First-principles data

Formula & Case & Method & Shortest bond from adsorbate W to surface Ni [Å] & Shortest bond from adsorbate Cl to surface Ni [Å] & Largest change in W-Cl bond length on adsorption [Å] \\
\hline
WCl5 adsorbate on the clean (111) surface of nickel & associative (non-dissociative) adsorption at 1.20 nm⁻² & r²SCAN+rVV10 & 2.32 & 2.27 & 0.309 \\